Computed values

We ran DFT-r2SCAN on Sm3GaS6 [Pnnm] and found that its theoretical density is 5.53 g cm⁻³ and its E_hull (compound itself excluded from the hull) is 45 meV per atom.

When the silver tantalum telluride AgTa₂Te₄ [C2/m, monoclinic] (no spin) is calculated with DFT-HSE06, the theoretical density is 8.72 g cm⁻³.